Eu3FeO6 [Cmc21] was studied in r2SCAN+U shifted to the HSE06 gap, where its onset of direct absorption at 1 per μm equals 3.32 eV, its computed onset above band gap equals 0.13 eV, its onset of direct absorption at 10 per μm equals 3.39 eV, its direct absorption at 589 nm equals 0.00 per μm and its efficiency of an ideal solar cell 0.5 μm thick by direct absorption equals 2.1 %. Within r2SCAN shifted to the HSE06 gap, sodium barium vanadium oxide (Na₂BaV₂O₇) [R32] is found to have an onset of direct absorption at 1 per μm of 5.23 eV, a computed onset above band gap of 0.03 eV, an onset of direct absorption at 10 per μm of 5.24 eV, a direct absorption at 589 nm of 0.00 per μm and an efficiency of an ideal solar cell 0.5 μm thick by direct absorption of 0.0 %. C₁₂H₁₆Br₂MnN₈ [C2/c] was studied in r2SCAN+rVV10 shifted to the HSE06 gap, where its onset of direct absorption at 1 per μm equals 6.05 eV, its computed onset above band gap equals 1.55 eV, its onset of direct absorption at 10 per μm equals 6.42 eV, its direct absorption at 589 nm equals 0.00 per μm and its efficiency of an ideal solar cell 0.5 μm thick by direct absorption equals 0.0 %. Within r2SCAN shifted to the HSE06 gap, Br1 K2 N3 [P4/mbm] is found to have an onset of direct absorption at 1 per μm of 5.63 eV, a computed onset above band gap of 0.57 eV, an onset of direct absorption at 10 per μm of 6.11 eV, a direct absorption at 589 nm of 0.00 per μm and an efficiency of an ideal solar cell 0.5 μm thick by direct absorption of 0.0 %. CaO [Cmcm] was studied in r2SCAN shifted to the HSE06 gap, where its onset of direct absorption at 1 per μm equals 5.12 eV, its computed onset above band gap equals 0.21 eV, its onset of direct absorption at 10 per μm equals 5.61 eV, its direct absorption at 589 nm equals 0.00 per μm and its efficiency of an ideal solar cell 0.5 μm thick by direct absorption equals 0.0 %. RbTl4F5 [I4/m] was studied in r2SCAN shifted to the HSE06 gap, where its onset of direct absorption at 1 per μm equals 3.77 eV, its computed onset above band gap equals 0.00 eV, its onset of direct absorption at 10 per μm equals 3.87 eV, its direct absorption at 589 nm equals 0.00 per μm and its efficiency of an ideal solar cell 0.5 μm thick by direct absorption equals 0.3 %. Within r2SCAN+rVV10 shifted to the HSE06 gap, LiAgH2F8 [P-1] is found to have an onset of direct absorption at 1 per μm of 3.63 eV, a computed onset above band gap of 0.15 eV, an onset of direct absorption at 10 per μm of 3.90 eV, a direct absorption at 589 nm of 0.00 per μm and an efficiency of an ideal solar cell 0.5 μm thick by direct absorption of 0.8 %. SiI2Br [C2/m] was studied in r2SCAN+rVV10 shifted to the HSE06 gap, where its onset of direct absorption at 1 per μm equals 4.14 eV, its computed onset above band gap equals 0.16 eV, its onset of direct absorption at 10 per μm equals 4.33 eV, its direct absorption at 589 nm equals 0.00 per μm and its efficiency of an ideal solar cell 0.5 μm thick by direct absorption equals 0.0 %. lithium calcium plutonium oxide (Li₂Ca₃PuO₆) [C2/m] was studied in r2SCAN shifted to the HSE06 gap, where its onset of direct absorption at 1 per μm equals 3.65 eV, its computed onset above band gap equals 0.00 eV, its onset of direct absorption at 10 per μm equals 5.77 eV, its direct absorption at 589 nm equals 0.00 per μm and its efficiency of an ideal solar cell 0.5 μm thick by direct absorption equals 0.4 %. Within r2SCAN shifted to the HSE06 gap, lanthanum zinc oxide (La₂ZnO₄) [C2/m] is found to have an onset of direct absorption at 1 per μm of 4.95 eV, a computed onset above band gap of 0.32 eV, an onset of direct absorption at 10 per μm of 5.87 eV, a direct absorption at 589 nm of 0.00 per μm and an efficiency of an ideal solar cell 0.5 μm thick by direct absorption of 0.0 %. Cl1 O8 Si2 Sm3 [Pnma] was studied in r2SCAN shifted to the HSE06 gap (remark: 4f levels left out), where its onset of direct absorption at 1 per μm equals 6.81 eV, its computed onset above band gap equals 0.73 eV, its onset of direct absorption at 10 per μm equals 7.46 eV, its direct absorption at 589 nm equals 0.00 per μm and its efficiency of an ideal solar cell 0.5 μm thick by direct absorption equals 0.0 %. Within r2SCAN+rVV10 shifted to the HSE06 gap, RbK2In3Br6 [C2/m] is found to have an onset of direct absorption at 1 per μm of 3.58 eV, a computed onset above band gap of 0.22 eV, an onset of direct absorption at 10 per μm of 4.11 eV, a direct absorption at 589 nm of 0.00 per μm and an efficiency of an ideal solar cell 0.5 μm thick by direct absorption of 1.1 %. Cs2TlCa2Cl7 [I4/mmm] was studied in r2SCAN shifted to the HSE06 gap+SOC, where its onset of direct absorption at 1 per μm equals 5.27 eV, its computed onset above band gap equals 0.03 eV, its onset of direct absorption at 10 per μm equals 5.57 eV, its direct absorption at 589 nm equals 0.00 per μm and its efficiency of an ideal solar cell 0.5 μm thick by direct absorption equals 0.0 %. ZrP2S6 [Fdd2] was studied in r2SCAN+rVV10 shifted to the HSE06 gap, where its onset of direct absorption at 1 per μm equals 3.04 eV, its computed onset above band gap equals 0.04 eV, its onset of direct absorption at 10 per μm equals 3.10 eV, its direct absorption at 589 nm equals 0.00 per μm and its efficiency of an ideal solar cell 0.5 μm thick by direct absorption equals 4.1 %. Within r2SCAN shifted to the HSE06 gap, lithium lead oxide (Li₄PbO₄) [Cmcm] is found to have an onset of direct absorption at 1 per μm of 3.03 eV, a computed onset above band gap of 0.03 eV, an onset of direct absorption at 10 per μm of 3.41 eV, a direct absorption at 589 nm of 0.00 per μm and an efficiency of an ideal solar cell 0.5 μm thick by direct absorption of 4.2 %. Within r2SCAN shifted to the HSE06 gap+SOC, cadmium iodide (CdI₂) [R3̄m] is found to have an onset of direct absorption at 1 per μm of 3.36 eV, a computed onset above band gap of 0.41 eV, an onset of direct absorption at 10 per μm of 3.89 eV, a direct absorption at 589 nm of 0.00 per μm and an efficiency of an ideal solar cell 0.5 μm thick by direct absorption of 1.8 %. Within r2SCAN+U shifted to the HSE06 gap, MnCmTeO₆ [C2/c] is found to have an onset of direct absorption at 1 per μm of 3.17 eV, a computed onset above band gap of 0.17 eV, an onset of direct absorption at 10 per μm of 4.03 eV, a direct absorption at 589 nm of 0.00 per μm and an efficiency of an ideal solar cell 0.5 μm thick by direct absorption of 2.1 %. Within r2SCAN shifted to the HSE06 gap, ScCmGe₂O₇ [C2] is found to have an onset of direct absorption at 1 per μm of 5.56 eV, a computed onset above band gap of 0.61 eV, an onset of direct absorption at 10 per μm of 6.46 eV, a direct absorption at 589 nm of 0.00 per μm and an efficiency of an ideal solar cell 0.5 μm thick by direct absorption of 0.0 %. Ba4 F1 K1 O14 Ti5 [P4/mmm] was studied in r2SCAN shifted to the HSE06 gap, where its onset of direct absorption at 1 per μm equals 3.48 eV, its computed onset above band gap equals 0.92 eV, its onset of direct absorption at 10 per μm equals 3.74 eV, its direct absorption at 589 nm equals 0.00 per μm and its efficiency of an ideal solar cell 0.5 μm thick by direct absorption equals 1.4 %. Within r2SCAN+rVV10 shifted to the HSE06 gap, C2H8NO3P [P212121] is found to have an onset of direct absorption at 1 per μm of 7.80 eV, a computed onset above band gap of 0.30 eV, an onset of direct absorption at 10 per μm of 8.51 eV, a direct absorption at 589 nm of 0.00 per μm and an efficiency of an ideal solar cell 0.5 μm thick by direct absorption of 0.0 %. Within r2SCAN+rVV10 shifted to the HSE06 gap, LaAsO3 [R-3m] is found to have an onset of direct absorption at 1 per μm of 5.43 eV, a computed onset above band gap of 0.16 eV, an onset of direct absorption at 10 per μm of 5.52 eV, a direct absorption at 589 nm of 0.00 per μm and an efficiency of an ideal solar cell 0.5 μm thick by direct absorption of 0.0 %. Within r2SCAN shifted to the HSE06 gap, Na2S2O6·2H2O [Pnma] is found to have an onset of direct absorption at 1 per μm of 7.35 eV, a computed onset above band gap of 0.01 eV, an onset of direct absorption at 10 per μm of 7.41 eV, a direct absorption at 589 nm of 0.00 per μm and an efficiency of an ideal solar cell 0.5 μm thick by direct absorption of 0.0 %. Within r2SCAN+rVV10 shifted to the HSE06 gap, C₁₀H₂₁ClN₂O [P2₁] is found to have an onset of direct absorption at 1 per μm of 4.03 eV, a computed onset above band gap of 0.00 eV, an onset of direct absorption at 10 per μm of 4.03 eV, a direct absorption at 589 nm of 0.00 per μm and an efficiency of an ideal solar cell 0.5 μm thick by direct absorption of 0.0 %. C₅H₇ClNO₄PZn [P2₁/c] was studied in r2SCAN+rVV10 shifted to the HSE06 gap, where its onset of direct absorption at 1 per μm equals 4.81 eV, its computed onset above band gap equals 0.01 eV, its onset of direct absorption at 10 per μm equals 5.01 eV, its direct absorption at 589 nm equals 0.00 per μm and its efficiency of an ideal solar cell 0.5 μm thick by direct absorption equals 0.0 %.